First-principles data

Within r2SCAN+rVV10 shifted to the HSE06 gap, LiNpBr₄ in Imma is found to have an E_onset (direct absorption, α = 1/μm) of 4.03 eV, a theoretical absorption onset energy minus bandgap of 0.53 eV, an E_onset (direct absorption, α = 10/μm) of 4.30 eV, a direct contribution to the absorption coefficient at 589 nm of 0.00 per μm and an ideal PCE at 0.5 μm absorber thickness (direct transitions only) of 0.5 %.

CaMg₃₀FeO₃₂ in P4/mmm was studied in r2SCAN+U shifted to the HSE06 gap, where its E_onset (direct absorption, α = 1/μm) equals 5.83 eV, its theoretical absorption onset energy minus bandgap equals 2.08 eV, its E_onset (direct absorption, α = 10/μm) equals 6.32 eV, its direct contribution to the absorption coefficient at 589 nm equals 0.00 per μm and its ideal PCE at 0.5 μm absorber thickness (direct transitions only) equals 0.0 %.

Within r2SCAN shifted to the HSE06 gap, monoclinic alite (tricalcium silicate) in Cm is found to have an E_onset (direct absorption, α = 1/μm) of 5.65 eV, a theoretical absorption onset energy minus bandgap of 0.18 eV, an E_onset (direct absorption, α = 10/μm) of 6.88 eV, a direct contribution to the absorption coefficient at 589 nm of 0.00 per μm and an ideal PCE at 0.5 μm absorber thickness (direct transitions only) of 0.0 %.

Ba2Lu2O5 in Ima2 was studied in r2SCAN shifted to the HSE06 gap, where its E_onset (direct absorption, α = 1/μm) equals 4.57 eV, its theoretical absorption onset energy minus bandgap equals 0.77 eV, its E_onset (direct absorption, α = 10/μm) equals 5.95 eV, its direct contribution to the absorption coefficient at 589 nm equals 0.00 per μm and its ideal PCE at 0.5 μm absorber thickness (direct transitions only) equals 0.0 %.

Within r2SCAN shifted to the HSE06 gap, Cs2KReO4 in I-4 is found to have an E_onset (direct absorption, α = 1/μm) of 3.18 eV, a theoretical absorption onset energy minus bandgap of 0.24 eV, an E_onset (direct absorption, α = 10/μm) of 4.59 eV, a direct contribution to the absorption coefficient at 589 nm of 0.00 per μm and an ideal PCE at 0.5 μm absorber thickness (direct transitions only) of 2.4 %.

InAsF₆ in R3̄ was studied in r2SCAN shifted to the HSE06 gap, where its E_onset (direct absorption, α = 1/μm) equals 4.95 eV, its theoretical absorption onset energy minus bandgap equals 0.17 eV, its E_onset (direct absorption, α = 10/μm) equals 4.99 eV, its direct contribution to the absorption coefficient at 589 nm equals 0.00 per μm and its ideal PCE at 0.5 μm absorber thickness (direct transitions only) equals 0.0 %.

Within r2SCAN shifted to the HSE06 gap, Li₂PaNpO₆ in R3̄ is found to have an E_onset (direct absorption, α = 1/μm) of 3.17 eV, a theoretical absorption onset energy minus bandgap of 0.25 eV, an E_onset (direct absorption, α = 10/μm) of 5.05 eV, a direct contribution to the absorption coefficient at 589 nm of 0.00 per μm and an ideal PCE at 0.5 μm absorber thickness (direct transitions only) of 2.4 %.

RbAuCl4 in C2/c was studied in r2SCAN+rVV10 shifted to the HSE06 gap, where its E_onset (direct absorption, α = 1/μm) equals 3.22 eV, its theoretical absorption onset energy minus bandgap equals 0.05 eV, its E_onset (direct absorption, α = 10/μm) equals 3.31 eV, its direct contribution to the absorption coefficient at 589 nm equals 0.00 per μm and its ideal PCE at 0.5 μm absorber thickness (direct transitions only) equals 2.7 %.

CsK₂InBr₆ in R3 was studied in r2SCAN+rVV10 shifted to the HSE06 gap, where its E_onset (direct absorption, α = 1/μm) equals 4.24 eV, its theoretical absorption onset energy minus bandgap equals 0.15 eV, its E_onset (direct absorption, α = 10/μm) equals 4.41 eV, its direct contribution to the absorption coefficient at 589 nm equals 0.00 per μm and its ideal PCE at 0.5 μm absorber thickness (direct transitions only) equals 0.0 %.

Ba₃InSe₄Br in I4/mcm was studied in r2SCAN+rVV10 shifted to the HSE06 gap, where its E_onset (direct absorption, α = 1/μm) equals 3.61 eV, its theoretical absorption onset energy minus bandgap equals 0.46 eV, its E_onset (direct absorption, α = 10/μm) equals 3.86 eV, its direct contribution to the absorption coefficient at 589 nm equals 0.00 per μm and its ideal PCE at 0.5 μm absorber thickness (direct transitions only) equals 0.8 %.

Sr(ClO₄)₂·9H₂O in Cmcm was studied in r2SCAN+rVV10 shifted to the HSE06 gap, where its E_onset (direct absorption, α = 1/μm) equals 8.14 eV, its theoretical absorption onset energy minus bandgap equals 0.62 eV, its E_onset (direct absorption, α = 10/μm) equals 9.24 eV, its direct contribution to the absorption coefficient at 589 nm equals 0.00 per μm and its ideal PCE at 0.5 μm absorber thickness (direct transitions only) equals 0.0 %.

Within r2SCAN shifted to the HSE06 gap, NaNb₃Te₄O₁₆ in P2₁/m is found to have an E_onset (direct absorption, α = 1/μm) of 3.70 eV, a theoretical absorption onset energy minus bandgap of 0.50 eV, an E_onset (direct absorption, α = 10/μm) of 4.23 eV, a direct contribution to the absorption coefficient at 589 nm of 0.00 per μm and an ideal PCE at 0.5 μm absorber thickness (direct transitions only) of 1.1 %.